Simulation summary

monoclinic hafnium oxide, N(O)-Zr(Hf), charge 0, spin 1/2, on the O site with 3 Hf at a mean 2.08 Å, about C1 symmetry, nucleus: O with 1 Zr at 2.04 Å and 2 Hf at 2.05 to 2.15 Å, 2.79 Å from the atom with the most spin; r2SCAN on HSE06 geometries (remark: this charge is never the stable one; in a test radical the isotropic part was over 25% off the all-electron value); isotropic ¹⁷O hyperfine coupling a -13.3 MHz; axial ¹⁷O hyperfine coupling b (A∥ = a + 2b) -6.21 MHz
Mg at an Mo site in a-MoN, arithmetic mean over sites; RPBE on r2SCAN geometries (remark: not checked against measurements; a learned potential made the glass; only 1 site gave a value; sites were chosen for an easy hop of the host's atom); binding energy to a neighbouring Mo vacancy (positive if they attract) 0.61 eV; activation energy of the vacancy hop relative to Mo's own (barrier difference less binding) -1.60 eV
a-Si:H with 10 at.% H (H12Si108 model), reaction Si-H + NH3 → Si-NH2 + H2 of one molecule with one Si-H bond, lowest identified by screening such bonds; r2SCAN+rVV10 (remark: this method missed its lab check on reaction energies; a learned potential made the glass; some cells of the glass have a lower form); reaction energy (from the free gas and the empty glass, with the by-product removed to the gas, negative if favourable) -0.52 eV
amorphous In-Ga-Zn-O (In:Ga:Zn = 2:1:3), O atom (bonded to 4 Zn; 2.57 Å from the defect) at interstitial H (charge -1; as a hydroxyl; nearest metals Zn at 2.3 Å, Zn at 2.4 Å, Ga at 2.7 Å, Zn at 2.9 Å and Ga at 3.0 Å); DFT (r2SCAN) (remark: not checked against measurements; a learned potential made the glass; it may ionize in a larger cell; metals trap two of the electrons, and in HSE06 such forms are almost never as stable as charge +1; without the cell's charged background, about 0.2 eV higher per unit of positive charge; with the core hole its sign may differ); initial-state O 1s binding-energy shift (relative to its element's mean in the defect-free film) -0.61 eV; initial-state O 1s binding-energy shift (relative to the same atom without the defect) -0.46 eV
bare α-Al2O3 surface with (0001) orientation, reaction AlMe2* → AlMe* + Me* (further dissociation; following AlMe3 → AlMe2* + Me*; the grafted Al is bonded to three O of the surface), 1.37 nm² surface cell; rev-vdW-DF2//r2SCAN+rVV10 (remark: not checked against measurements; other bonds change too); reaction energy -0.41 eV
bare Ir(111), ordered monolayer of the thiol C12H23F3S (R-SH → RS* + ½ H2, R = 12,12,12-trifluorododecyl), 3.14 molecules per nm², 1 per cell; BEEF-vdW on rev-vdW-DF2 geometries (remark: not checked against measurements; a thicker slab probably binds a little more strongly); reaction energy per molecule (from the uncoated surface and the gas, negative if favourable) -2.19 eV
otherwise adsorbate-free GaN(11-20), reaction N2H4(g) + H* → N2H3* + H2(g) (exchange with a surface group; the molecule's H atom bonds to the surface group's H atom, and the rest of the molecule stays on the surface) at a surface Ga atom, 1.14 nm² supercell; r2SCAN+rVV10 (remark: its k-points omit Γ, so the gap may be too wide); highest occupied level of the slab (before the step, relative to vacuum) -5.73 eV; lowest unoccupied level of the slab (before the step, relative to vacuum) -3.07 eV; highest occupied level of the slab (after the step, with any gaseous product gone, relative to vacuum) -5.59 eV
reaction 22 TiSi(s) + Ti(N(CH3)2)4(g) → 11 TiSi2(s) + 8 TiC(s) + 4 TiN(s) + 12 H2(g); rev-vdW-DF2 (remark: this method missed its lab check, putting depositions too far uphill); electronic reaction energy -8.99 eV; reaction free energy with each gas at 1 bar (200 °C) -17.62 eV; reaction free energy with each gas at 1 bar (300 °C) -18.85 eV; reaction free energy with each gas at 1 bar (400 °C) -20.09 eV
adsorbate-free Mo (110) facet, C atom (bonded to 3 H and N; one of 8 alike) of intact adsorbed Hf(NMe2)4, at a coverage of 0.89/nm²; RPBE ΔSCF on r2SCAN+rVV10 geometries (remark: not checked against measurements; the hole is probably overscreened in this small cell; a charge-transfer final state, so the main line may lie higher); core-level C 1s binding-energy shift (relative to C bonded to 3 H and N in gaseous Hf(NMe2)4, a mean over 8 such atoms, after adding the adsorbate-free surface's work function) 0.06 eV
Ge (Fd-3m) with O on 0.781% of the Ge sites (3.4×10²⁰ cm⁻³), periodic array of neutral dopants, at the undoped r2SCAN lattice, site symmetry mm2, no spin-orbit coupling, conduction band edge taken at L; DFT (r2SCAN) (remark: not checked against measurements; another form is close in energy, and other methods may prefer it; its carriers are neither clearly free nor bound; the valence band edge is ill-defined); theoretical mean energy of the impurity band in the gap (above the valence band edge) 0.15 eV; theoretical bottom of the impurity band in the gap (above the valence band edge) -0.10 eV; theoretical top of the impurity band in the gap (above the valence band edge) 0.40 eV; filling of the impurity band in the gap 5 %; share on O of the impurity band in the gap 3 %; share on O's neighbors of the impurity band in the gap 34 %
substitutional indium (In_Hf) near the interface in an amorphous HfO2-on-In3GaZn2O8 stack, both layers amorphous, interface 2, depth 0.7 Å into a-HfO2, 8 oxygen neighbors; TASK (remark: one site in one model; one charge is only metastable; the glass itself may hold the carrier; includes a wider rearrangement of the stack; involves a charge at which the stack's own anions bond to each other; the same calculation in HSE06 missed its lab check); transition level above valence band of amorphous In3GaZn2O8 (+1/-1) -0.01 eV
RhAl (rhodium aluminide) (Pm-3m, cubic), vacancy-assisted La migration, at a Rh lattice site with a paired Rh vacancy, rich limits bounded by the pure elements or by spontaneously forming vacancies, no competing compounds included; optB86b-vdW on r2SCAN geometries (remark: the same calculation in r2SCAN missed its lab check; may not be converged with the cell's size; an upper bound; diffusion in real samples may be far faster); activation energy of diffusion with equilibrium vacancies (Rh-rich) 4.35 eV; activation energy of diffusion with equilibrium vacancies (Al-rich) 2.62 eV
In-Ga-O in the amorphous phase (In:Ga at. ratio 1:2), Ga atom (bonded to 4 O; 2.77 Å from the defect) at an O vacancy with one H 2.3 Å away (charge -1; as H on metal; the missing O was bonded to 1 In and 3 Ga; the metals nearest to the vacant site are Ga at 1.6 Å, Ga at 1.7 Å, Ga at 2.3 Å, In at 2.7 Å and Ga at 3.3 Å); DFT (r2SCAN) (remark: such values missed their lab check; a learned potential made the glass; metals trap two of the electrons, and in HSE06 such forms are almost never as stable as charge +1); quadrupole coupling C_Q of ⁷¹Ga -16.5 MHz; field-gradient asymmetry η 0.45
3C-silicon carbide (F-43m, cubic), B(Si)-B(Si), 3C polytype, charge -1, spin 1/2, about Cs symmetry, nucleus: Si with 4 C at 1.87 to 1.90 Å, 1.87 Å from the atom with the most spin, mean of 2 alike; DD-PBE0 on HSE06 geometries; net spin on the atom (in its Voronoi cell) 0.012 electrons
vacancy-compensated Sc-doped HfO2 in the antipolar Pbca structure, 12.5% Sc on cation sites, 3.12% V_O on O sites, coherent with the (111) plane of the polar phase at +2% biaxial strain, in its own most stable orientation, one SQS supercell (Hf28Sc4O62); DFT (PBEsol) (remark: not checked against measurements); energy relative to the polar Pca21 film -2.1 meV per formula unit
freestanding (100)-oriented tetragonal Hf0.5Zr0.5O2 (P42/nmc) thin film with a thickness of 8 cation layers, indices based on a 3.6 × 3.6 × 5.2 Å unit cell, layered Hf/Zr ordering, 1 adsorbed H2O per face, 37 Å² surface cell; one-shot HSE06 on r2SCAN+rVV10 orbitals and geometries (remark: not checked against measurements; it may have no barrier to the lower form; sensitive to the arrangement of H; only metastable; the k-mesh can miss a band edge); electron affinity (from the bulk band edge, mean of both faces) 1.47 eV
interstitial O in amorphous Ga-Zn oxide (Ga:Zn = 1:2), at a site where it rests at charge 0 as a peroxide ion, with O bonded to Ga at 1.97 Å, Zn at 2.29 Å, and O bonded to Zn at 2.05 Å, Ga at 2.11 Å, Zn at 2.21 Å; hybrid DFT (HSE06) (remark: a learned potential made the glass; not checked against measurements, and a related check on crystals missed; a single hole may be bound too weakly; one site in one model); effective correlation energy U -1.19 eV
gas-phase abstraction Ti(N(CH3)2)2Cl2 + H → Ti(N(CH3)2)2Cl + HCl; transition-state theory with Eckart tunneling on r2SCAN-D4//ωB97X-D3(BJ) (remark: not checked against measurements; a lower saddle may exist); log10 of the rate constant in cm³ molecule⁻¹ s⁻¹ (100 °C, high-pressure limit) -14.5; log10 of the rate constant in cm³ molecule⁻¹ s⁻¹ (200 °C, high-pressure limit) -13.6; log10 of the rate constant in cm³ molecule⁻¹ s⁻¹ (300 °C, high-pressure limit) -13.0; log10 of the rate constant in cm³ molecule⁻¹ s⁻¹ (400 °C, high-pressure limit) -12.6
O vacancy near the interface of HfO2/SiO2 on Si(001) (model 2), 1.0 Å inside a-SiO2, from interface 3, the second interface of SiO2 with HfO2, at a 2-fold Si-coordinated site; HISS (remark: one site in one model; not converged with the cell's size; the same calculation in HSE06 missed its lab check); effective correlation energy U (charge +1) -0.85 eV
Ta (tantalum) (P42/mnm, tetragonal), interstitial Mn diffusion; PBEsol on r2SCAN geometries (remark: not checked against measurements); solution energy at the highest saddle (against bulk Mn) 2.94 eV
Ir atom inserted into amorphous WO3, in charge state +1, EF = (E_VBM + E_CBM)/2, averaged over the most favourable site per cell; DD-PBE0 on r2SCAN geometries (remark: not checked against measurements; a learned potential made the glass; charge or spin leaves the guest in some cells; an electronic state is unsure); solution energy (against a free Ir atom) -5.95 eV
Ge (germanium), Bi(Ge)-C(Ge), experimental lattice constants, q = -1; DFT (r2SCAN); Bader charge of Ge (one atom 2.5 Å from the defect's centre) 0.39 e; Bader charge of Ge (mean over 2 atoms 2.6 Å from the defect's centre) 0.41 e; Bader charge of Ge (one atom 3.5 Å from the defect's centre) -0.07 e; Bader charge of Ge (mean over 2 atoms 3.6 Å from the defect's centre) -0.08 e; Bader charge of Ge (mean over 5 atoms 3.9 Å from the defect's centre) -0.02 e; Bader charge of Ge (one atom 4.6 Å from the defect's centre) -0.01 e
CH3 on Ru(10-15) with 1.2 chd nm⁻² preadsorbed, 1.69 nm² cell, chd: 1,3-cyclohexadiene; rev-vdW-DF2; net Bader charge on the adsorbate -0.30 e; work function change on adsorption -0.07 eV; highest harmonic wavenumber of the adsorbate 2987 cm-1
reaction NiCp2(g) + 5 H2(g) → Ni(s) + 5 C2H4(g); r2SCAN+rVV10//rev-vdW-DF2 (remark: this method missed its lab check, putting depositions too far uphill); electronic reaction energy -0.98 eV; reaction free energy with each gas at 1 bar (200 °C) -0.37 eV; reaction free energy with each gas at 1 bar (300 °C) -0.39 eV; reaction free energy with each gas at 1 bar (400 °C) -0.39 eV